{"formula": "Sc₄PSe₂S", "sg": "P2/m", "case": "neutral antisite selenium on the phosphorus sublattice (Se_P), 32-atom cell", "xc": "r2SCAN+rVV10", "density of states N(E) averaged over approximately EF ± 0.4 eV [states/eV per atom]": 0.462}